{"compound": "Y2AgSe (001)", "space_group": "No. 63", "system": "6.2 Å thick film", "method": "DFT (LDA)", "remark": "doubtful", "electron work function [eV]": 2.85}
{"compound": "Hf5RuRh4", "system": "(110) thin film, about 9 Å thick, with cobalt in place of the outermost rhodium", "method": "vdW-DF2", "electron work function [eV]": 3.63}
{"compound": "La3NiSi3", "space_group": "Imm2", "system": "(010) surface, 4.3 Å film", "method": "DFT-HSE06", "electron work function [eV]": 2.84}
{"compound": "HfTi2C2 (11-20)", "space_group": "No. 166", "system": "4.7 Å thick film", "method": "SOGGA", "electron work function [eV]": 3.32}
{"compound": "La4Zn3Ga", "space_group": "R-3m", "system": "(11-20) surface, 7.8 Å film", "method": "DFT-r2SCAN", "remark": "doubtful: the cell's symmetry or starting geometry may have kept it from a lower structure", "electron work function [eV]": 3.11}
{"compound": "IrPtGe4", "system": "(110) thin film, about 8 Å thick, with cobalt in place of the outermost iridium", "method": "optB88-vdW", "electron work function [eV]": 4.84}
{"compound": "Ti3ZnAl (001)", "space_group": "No. 63", "system": "7.8 Å thick film", "method": "DFT-HSE06", "electron work function [eV]": 3.82}
{"compound": "W2C", "system": "(11-20) thin film, about 10 Å thick, with molybdenum in place of the outermost tungsten", "method": "DFT-r2SCAN", "electron work function [eV]": 3.47}
{"compound": "Ba3Sr3Ca (0001)", "space_group": "No. 176", "system": "3.4 Å thick film", "method": "r²SCAN+SOC", "electron work function [eV]": 2.47}
{"compound": "MoIr (110)", "space_group": "No. 123", "system": "9.7 Å thick film", "method": "DFT-HSE06", "electron work function [eV]": 4.58}
{"compound": "La2PdCu (010)", "space_group": "No. 38", "system": "5.9 Å thick film", "method": "vdW-DF-cx", "electron work function [eV]": 2.55}
{"compound": "Ir5InGa4", "space_group": "P4/mmm", "system": "(110) surface, 6.3 Å film", "method": "DFT-HSE06", "electron work function [eV]": 4.94}
{"compound": "Sc2CoSiGe (010)", "space_group": "No. 12", "system": "7.8 Å thick film", "method": "DFT-PBEsol", "electron work function [eV]": 4.14}
{"compound": "Fe2AgS3", "space_group": "P21/c", "system": "(001) surface, 10.6 Å film", "method": "DFT-r2SCAN", "remark": "doubtful", "electron work function [eV]": 5.48}
{"compound": "V3GaC (110)", "space_group": "No. 63", "system": "8.5 Å thick film", "method": "r²SCAN+SOC", "electron work function [eV]": 3.65}
{"compound": "IrPt2 (10-10)", "space_group": "No. 164", "system": "7.2 Å thick film", "method": "DFT-PBEsol", "electron work function [eV]": 5.63}
{"compound": "AgInSn2 (110)", "space_group": "No. 123", "system": "7.0 Å thick film", "method": "DFT-PBEsol", "electron work function [eV]": 4.26}
{"compound": "TiTaFeCo", "space_group": "F-43m", "system": "(110) surface, 8.4 Å film", "method": "DFT-r2SCAN", "remark": "doubtful", "electron work function [eV]": 4.36}
{"compound": "SrRhGa", "space_group": "P4/nmm", "system": "(100) surface, 8.7 Å film", "method": "r²SCAN+SOC", "electron work function [eV]": 3.03}
{"compound": "YHfPt4Ga2 (11-20)", "space_group": "No. 187", "system": "6.4 Å thick film", "method": "HISS", "electron work function [eV]": 4.25}
{"compound": "FePt2Au (110)", "space_group": "No. 123", "system": "3.9 Å thick film", "method": "DFT-PBEsol", "electron work function [eV]": 5.39}
{"compound": "Mg2InBi (100)", "space_group": "No. 59", "system": "8.0 Å thick film", "method": "DFT-HSE06", "remark": "doubtful: the k-mesh, or the interpolation on it, may be too coarse", "electron work function [eV]": 3.61}
{"compound": "Ti2Pt2In", "space_group": "P4/mbm", "system": "(100) surface, 11.0 Å film", "method": "r²SCAN+SOC", "electron work function [eV]": 4.15}
{"compound": "Y4Al2O", "space_group": "I4/mmm", "system": "(100) surface, 6.8 Å film", "method": "SOGGA", "electron work function [eV]": 2.91}
{"compound": "Mg2LaAu4Zn (11-20)", "space_group": "No. 166", "system": "9.0 Å thick film", "method": "DFT-HSE06", "electron work function [eV]": 3.77}
{"compound": "TiRuRhZn", "system": "(110) film, about 8 Å thick, with Pd for the outermost Rh", "method": "DFT-HSE06", "electron work function [eV]": 4.37}
{"compound": "NiCu2Al2", "system": "(0001) thin film, thickness: approx. 10 Å, indexing: ordered cell, substitution: In for outermost Al", "method": "DFT-PBEsol", "electron work function [eV]": 3.65}
{"compound": "Zn2ZrGe2 (001)", "space_group": "No. 63", "system": "7.6 Å thick film", "method": "MS-B86bl", "electron work function [eV]": 4.43}
{"compound": "Hf2Se3 (010)", "space_group": "No. 15", "system": "22.3 Å thick film", "method": "DFT-r2SCAN", "electron work function [eV]": 3.95}
{"compound": "D019 WIr3 (10-10)", "system": "14.3 Å thick film", "method": "DFT-r2SCAN", "electron work function [eV]": 5.08}
{"compound": "BaRhCu2 (11-20)", "space_group": "No. 160", "system": "4.3 Å thick film", "method": "DFT-PBEsol", "electron work function [eV]": 3.54}
{"compound": "Ge4C", "system": "(11-20) thin film, approximately 7 Å thick, {110} in cubic notation", "method": "DFT-PBEsol", "electron work function [eV]": 4.61}